Q: What does hybrid DFT (HSE06) give for BaHI2 in C2/m, No. 12?
A: The computed Eg is 4.59 eV.

Q: What does r2SCAN+U give for SrMnTiP3O12 in Cc, No. 9?
A: The number of electrons in occupied 3d states per Mn atom is 4.8, the centroid of the occupied Mn 3d PDOS (E_VBM = 0) is -3.80 eV, the number of electrons in occupied 3d states per Ti atom is 1.9, the centroid of the occupied Ti 3d PDOS (E_VBM = 0) is -5.03 eV, the number of electrons in occupied 3p states per P atom is 1.0 and the centroid of the occupied P 3p PDOS (E_VBM = 0) is -6.07 eV.

Task: estimate the r2SCAN+rVV10 result for C14H15Cl2N3Zn in P-1, No. 2.
Answer: mean atomic volume 10.7 Å³/atom

Q: What does DFT (r2SCAN) give for RhNi3La2 in R-3m, No. 166?
A: The imaginary part of the dielectric constant due to interband transitions at 0.5 eV is 37, the imaginary part of the dielectric constant due to interband transitions at 0.75 eV is 32, the imaginary part of the dielectric constant due to interband transitions at 1 eV is 49, the imaginary part of the dielectric constant due to interband transitions at 1.25 eV is 49, the imaginary part of the dielectric constant due to interband transitions at 1.5 eV is 33 and the imaginary part of the dielectric constant due to interband transitions at 2 eV is 20.

Task: estimate the DFT (r2SCAN) result for Ga5PtSc6 in Cmmm, No. 65.
Answer: number of electrons in occupied 4p states per Ga atom 2.4 and centroid of the occupied Ga 4p PDOS (EF = 0) -2.82 eV

Task: estimate the DFT (r2SCAN) result for La3Mg9Ag2 in Immm.
Answer: number of electrons in occupied 5d states per La atom 2.9, centroid of the occupied La 5d PDOS (EF = 0) -1.29 eV, number of electrons in occupied 4f states per La atom 0.1, centroid of the occupied La 4f PDOS (EF = 0) -0.82 eV, number of electrons in occupied 4d states per Ag atom 9.8 and centroid of the occupied Ag 4d PDOS (EF = 0) -5.17 eV

Task: estimate the DFT (r2SCAN) result for Ca3GeN in Pm-3m.
Answer: electronic density of states at the Fermi level N(EF) 0.59 per eV per atom

Q: What does DFT (r2SCAN) give for Al2ZnAg8 in C2/m, No. 12?
A: The elastic tensor component C46 is 2.0 GPa.